Computed values

At the r2SCAN level, rock-salt PbSe (biaxial ε_∥ = -1.2%, (110) plane) shows an energy relative to the unstrained cell of 2.666 meV/atom and a mean in-plane stress, positive in tension of -1.229 GPa.
At the PBEsol level, Si (space group Ia-3) (+1.5% uniaxial strain along [001]) shows an energy relative to the unstrained cell of 1.749 meV/atom and a uniaxial stress, positive in tension of 1.951 GPa.
At the r2SCAN+D4 level, monoclinic CsRbTl2Hg2S4 (space group P2, No. 3) (biaxial ε_∥ = +1%, (001) plane) shows an energy relative to the unstrained cell of 0.366 meV/atom and a mean in-plane stress, positive in tension of 0.171 GPa.
According to PET-MAD-S 1.6 (machine-learned potential), rhombohedral Cs3TlF4 (space group R3m, No. 160) (biaxial ε_∥ = -1%, (0001) plane) has an energy relative to the unstrained cell of 0.560 meV/atom and a mean in-plane stress, positive in tension of -0.339 GPa.